Within r2SCAN+U, Mo1 O6 Zr2 [P$\bar{1}$, No. 2] is found to have a theoretical density of 6.08 g/cm³ and a ΔE vs. competing phases of 74 meV atom⁻¹. Within DFT-HSE06, La2MgNiO6 [R-3] is found to have a ΔH$_f$ of -2.6 eV per atom. Bi2 Ge1 Te4 [R3m, No. 160] was studied in r2SCAN+rVV10, where its G equals 21 GPa and its E-modulus equals 51 GPa. Within r2SCANh, Ag8 Ga8 S8 Se7 Te1 [P1, No. 1] is found to have a net magnetic moment μ of 0.0 μ_B/atom. Within DFT-r2SCAN, Hf2 In1 Mo1 [P4/mmm, No. 123] is found to have an atomic volume of 20 Å3/atom. As2 O6 Sr1 [P$\bar{3}$1m, No. 162] was studied in DFT-r2SCAN, where its theoretical density equals 4.93 g/cm³, its ΔE vs. competing phases equals -93 meV atom⁻¹ and its atomisation energy per atom equals 4.66 eV per atom. A (0001) slab of α-Zr$_2$N$_2$S was studied in DFT-r2SCAN, where its surface energy γ equals 1.1 J/m². Within RPBE, a (10$\bar{1}$0) slab of Cu1 Sb3 Ti5 [P6$_3$/mcm, No. 193] is found to have an energy of hydrogen adsorption with the revised Perdew–Burke–Ernzerhof (RPBE) functional of -0.94 eV.